DFT results

C24H22FeN4O2 (P-1, no. 2)
functional: r2SCAN+rVV10
formation enthalpy: -0.1 eV per atom

barium uranium oxide Ba2UO4 (Pbam, no. 55)
functional: r2SCAN+U
formation enthalpy: -3.3 eV per atom

magnesium manganese bromide Mg3MnBr8 (R-3m, no. 166)
functional: r2SCAN+U+rVV10
formation enthalpy: -1.6 eV per atom

intermetallic ScCu2Ga2 (Immm, no. 71)
functional: r2SCAN
formation enthalpy: -0.4 eV per atom

Y3Co8Zn (R3m)
functional: r2SCAN
formation enthalpy: -0.1 eV per atom

francium potassium chloride Fr3KCl4 (Cmmm, no. 65)
functional: r2SCAN+rVV10
formation enthalpy: -2.2 eV per atom

calcium magnesium gold germanide Ca2MgAu3Ge4 (P-4m2, no. 115)
functional: r2SCAN
formation enthalpy: -0.5 eV per atom

cobalt chromium oxide CoCrO4 (Pnma, no. 62)
functional: r2SCAN+U
formation enthalpy: -1.5 eV per atom